DFT results

Task: estimate the r2SCAN meta-GGA result for Rh substituting for Ir in UIr3B2 (P6/mmm) (1 in 18) (remark: doubtful: it includes the strain energy of another functional's geometry).
Answer: substitution energy -0.13 eV

Task: estimate the PET-MAD-S 1.6 (machine-learned potential) result for the cubic InNaFr2F6 (110) surface (Fm-3m) (9.5 Å thick film).
Answer: surface energy 0.38 J/m2

Q: What does PET-OMAD-S (machine-learned potential) give for monoclinic ordered Mg0.2Cd0.8S0.6Te0.3Se0.1 (Pm)?
A: The transverse speed of sound in a polycrystal is 1.776 km/s and the elastic Debye temperature is 197.4 K.

Q: What does r²SCAN+rVV10 give for the (100) surface of Ca2Ni2Zn (Immm) (4.1 Å film)?
A: The density of states within about 0.2 eV of the Fermi level is 0.511 states/eV per atom.

Q: What does rev-vdW-DF2 give for trigonal Ge2Bi2Se5 (P-3m1)?
A: The mean electron effective mass is 0.14 m_e.

Task: estimate the r2SCAN meta-GGA result for the orthorhombic Ga5Co6Fe (010) surface (Cmmm) (12.1 Å thick film).
Answer: density of states within about 0.2 eV of the Fermi level 0.495 states/eV per atom, spin polarisation near the Fermi level 3.73 % and largest spin moment on one atom 2.943 μB

Task: estimate the DFT (PBEsol) result for the (0001) surface of Ag3Zn3Al (P63/m) (4.4 Å film).
Answer: surface energy 0.97 J/m2

Task: estimate the r2SCAN meta-GGA result for Nb substituting for Hf in Hf2Zr7 (P-62m) (1 in 6).
Answer: substitution energy 0.40 eV

Task: estimate the HSE06 hybrid DFT result for Pb substituting for In in InGa2AlP4 (Pm) (1 in 4).
Answer: substitution energy 2.13 eV

Q: What does rVV10 give for a neutral vacant Ga site (site 1 of 2) in trigonal ordered In0.75Ga0.25Te0.5Se0.5 (P3m1) (48-atom host supercell, chemical potentials taken from the elemental phases)?
A: The formation energy is 2.15 eV.

Q: What does DFT (PBEsol) give for PdNi2InSb (P3m1)?
A: The elastic constant C33 is 234.2 GPa, the elastic constant C44 is 51.81 GPa, the Poisson's ratio (Hill average) is 0.341, the longitudinal speed of sound in a polycrystal is 4.671 km/s, the transverse speed of sound in a polycrystal is 2.294 km/s and the elastic Debye temperature is 303.8 K.

Task: estimate the r²SCAN+rVV10 result for a neutral vacant Si site (site 1 of 2) in monoclinic Mn2Sr2BaSi4O14 (C2) (supercell of 46 atoms) (remark: doubtful).
Answer: net spin moment of the cell 12 μB and largest spin moment on one atom 3.086 μB

Task: estimate the r2SCAN meta-GGA result for orthorhombic In4CuAg (Cccm).
Answer: lattice constant a 5.427 Å, lattice constant b 9.528 Å and lattice constant c 9.701 Å

Q: What does DFT (PBEsol) give for La2FeGe4 (Amm2)?
A: The lattice constant a is 4.238 Å, the lattice constant b is 4.326 Å and the lattice constant c is 16.21 Å.

Task: estimate the DFT (PBEsol) result for the rhombohedral Ag2Sc2C (11-20) surface (R-3m) (9.7 Å thick film).
Answer: density of states within about 0.2 eV of the Fermi level 0.521 states/eV per atom

Q: What does r2SCAN meta-GGA give for Mn substituting for Ti (3-fold site) in Ti8C5 (R-3m) (1 in 16)?
A: The density of states within about 0.4 eV of the Fermi level is 0.463 states/eV per atom, the spin polarisation near the Fermi level is 3.87 %, the net spin moment of the cell is 2.299 μB and the largest spin moment on one atom is 3.045 μB.